| Crystal | Symmetry | Case | Theory | Remark | Result |
|---|---|---|---|---|---|
| α-Al₂O₃ | R3̄c | point defect Tc_Al, q = -2 | DFT-r2SCAN | such values missed their lab check | initial-state O 1s binding-energy shift from the perfect crystal (mean over 3 atoms 2.1 Å from the defect's centre, the lower in value of 2 sorts there) -1.54 eV; initial-state O 1s binding-energy shift from the perfect crystal (mean over 3 atoms 2.1 Å from the defect's centre, the higher in value of 2 sorts there) -1.28 eV; initial-state O 1s binding-energy shift from the perfect crystal (mean over 3 atoms 3.3 Å from the defect's centre) -0.75 eV; initial-state O 1s binding-energy shift from the perfect crystal (one atom 4.3 Å from the defect's centre) -0.96 eV |
| low quartz (SiO₂) | - | Al_Si–Ge_Si center, q = -1 | DFT-r2SCAN | such values missed their lab check | initial-state O 1s binding-energy shift from the perfect crystal (one atom 3.0 Å from the defect's centre) -0.74 eV; initial-state O 1s binding-energy shift from the perfect crystal (one atom 3.2 Å from the defect's centre) -0.69 eV; initial-state Si 2p binding-energy shift from the perfect crystal (one atom 3.5 Å from the defect's centre, the lower in value of 2 sorts there) -1.28 eV; initial-state Si 2p binding-energy shift from the perfect crystal (one atom 3.5 Å from the defect's centre, the higher in value of 2 sorts there) -0.74 eV; initial-state O 1s binding-energy shift from the perfect crystal (one atom 3.7 Å from the defect's centre) -0.91 eV; initial-state Si 2p binding-energy shift from the perfect crystal (one atom 3.8 Å from the defect's centre) -1.29 eV |
| monoclinic Ga₂O₃ | - | Sn_Ga–Va_O center, charge +1, O position with CN 3 and d(O–Ga) = 1.84–1.94 Å, plus Ga position with CN 4 and d(Ga–O) = 1.84–1.87 Å | DFT-r2SCAN | such values missed their lab check | initial-state O 1s binding-energy shift from the perfect crystal (mean over 2 atoms 3.3 Å from the defect's centre) 0.51 eV; initial-state O 1s binding-energy shift from the perfect crystal (mean over 2 atoms 4.5 Å from the defect's centre) 0.51 eV |
| ZrSiO4 | I41/amd | vacancy of O, charge +2 | DFT-r2SCAN | such values missed their lab check | initial-state O 1s binding-energy shift from the perfect crystal (one atom 2.3 Å from the defect's centre) 0.78 eV; initial-state O 1s binding-energy shift from the perfect crystal (one atom 2.5 Å from the defect's centre) 0.99 eV; initial-state O 1s binding-energy shift from the perfect crystal (mean over 2 atoms 2.7 Å from the defect's centre, the lower in value of 2 sorts there) 0.38 eV; initial-state O 1s binding-energy shift from the perfect crystal (mean over 2 atoms 2.7 Å from the defect's centre, the higher in value of 2 sorts there) 0.58 eV; initial-state O 1s binding-energy shift from the perfect crystal (mean over 2 atoms 2.8 Å from the defect's centre) 0.68 eV; initial-state O 1s binding-energy shift from the perfect crystal (mean over 2 atoms 3.1 Å from the defect's centre) 0.51 eV |
| InGaZnO₄ | P2/m | Fᵢ–Fᵢ center, Ga/Zn row ordering, q = -2, O site with Ga–O = 1.90 Å (×2) and Zn–O = 1.99–2.34 Å (×2) | DFT-r2SCAN | such values missed their lab check | initial-state O 1s binding-energy shift from the perfect crystal (one atom 1.5 Å from the defect's centre) -2.10 eV; initial-state O 1s binding-energy shift from the perfect crystal (one atom 2.9 Å from the defect's centre) -0.66 eV; initial-state O 1s binding-energy shift from the perfect crystal (one atom 3.1 Å from the defect's centre) -1.17 eV; initial-state O 1s binding-energy shift from the perfect crystal (one atom 3.3 Å from the defect's centre, the lower in value of 2 sorts there) -1.22 eV; initial-state O 1s binding-energy shift from the perfect crystal (one atom 3.3 Å from the defect's centre, the higher in value of 2 sorts there) -0.65 eV; initial-state O 1s binding-energy shift from the perfect crystal (one atom 3.4 Å from the defect's centre) -0.80 eV |
| ordered Hf₀.₅Zr₀.₅O₂ | Pc | W_Hf–Va_Zr center, -2 charge state, polar o-phase, Hf and Zr ordered on alternate (001) planes | DFT-r2SCAN | such values missed their lab check | initial-state O 1s binding-energy shift from the perfect crystal (one atom 3.9 Å from the defect's centre) -0.45 eV; initial-state O 1s binding-energy shift from the perfect crystal (one atom 4.1 Å from the defect's centre) -0.91 eV |
| monoclinic ZrO₂ | - | point defect Mg_Zr, q = -2 | DFT-r2SCAN | such values missed their lab check | initial-state O 1s binding-energy shift from the perfect crystal (one atom 2.0 Å from the defect's centre) -0.83 eV; initial-state O 1s binding-energy shift from the perfect crystal (one atom 2.1 Å from the defect's centre, the lower in value of 2 sorts there) -0.86 eV; initial-state O 1s binding-energy shift from the perfect crystal (one atom 2.1 Å from the defect's centre, the higher in value of 2 sorts there) -0.77 eV; initial-state O 1s binding-energy shift from the perfect crystal (one atom 2.2 Å from the defect's centre, the lower in value of 2 sorts there) -0.81 eV; initial-state O 1s binding-energy shift from the perfect crystal (one atom 2.2 Å from the defect's centre, the higher in value of 2 sorts there) -0.75 eV; initial-state O 1s binding-energy shift from the perfect crystal (one atom 2.3 Å from the defect's centre) -0.60 eV |
| monoclinic HfO2 | P21/c | N on O's site next to Sn on Hf's site, charge -1, on the O site with 4 Hf at 2.14 to 2.25 Å | DFT-r2SCAN | such values missed their lab check | initial-state O 1s binding-energy shift from the perfect crystal (one atom 5.0 Å from the defect's centre) -0.30 eV |
| rutile SnO₂ | - | point defect F_O, q = +1 | DFT-r2SCAN | such values missed their lab check | initial-state O 1s binding-energy shift from the perfect crystal (one atom 2.6 Å from the defect's centre) 0.73 eV; initial-state O 1s binding-energy shift from the perfect crystal (mean over 8 atoms 2.9 Å from the defect's centre) 0.46 eV; initial-state O 1s binding-energy shift from the perfect crystal (mean over 2 atoms 3.2 Å from the defect's centre) 0.39 eV; initial-state O 1s binding-energy shift from the perfect crystal (one atom 3.4 Å from the defect's centre) 0.30 eV |
| alpha-BeO | - | Va_Be–Hᵢ center, q = -1 | DFT-r2SCAN | such values missed their lab check | initial-state O 1s binding-energy shift from the perfect crystal (one atom 1.3 Å from the defect's centre) 0.66 eV; initial-state O 1s binding-energy shift from the perfect crystal (mean over 3 atoms 1.9 Å from the defect's centre) -1.98 eV; initial-state O 1s binding-energy shift from the perfect crystal (one atom 2.6 Å from the defect's centre) -0.62 eV |
| bixbyite In2O3 | Ia-3 | Ni on In's site, charge +1, on the In site with 6 O at 2.18 Å | DFT-r2SCAN | such values missed their lab check | initial-state O 1s binding-energy shift from the perfect crystal (mean over 6 atoms 1.9 Å from the defect's centre) 0.81 eV; initial-state O 1s binding-energy shift from the perfect crystal (mean over 2 atoms 4.1 Å from the defect's centre) 0.42 eV |
| quartz-type GeO₂ | - | point defect F_O, q = +1 | DFT-r2SCAN | such values missed their lab check | initial-state O 1s binding-energy shift from the perfect crystal (mean over 2 atoms 3.1 Å from the defect's centre) 0.57 eV; initial-state O 1s binding-energy shift from the perfect crystal (one atom 3.3 Å from the defect's centre) 0.61 eV; initial-state Ge 2p binding-energy shift from the perfect crystal (one atom 3.5 Å from the defect's centre) 0.69 eV; initial-state O 1s binding-energy shift from the perfect crystal (mean over 2 atoms 3.6 Å from the defect's centre) 0.48 eV; initial-state Ge 2p binding-energy shift from the perfect crystal (one atom 3.6 Å from the defect's centre) 0.51 eV |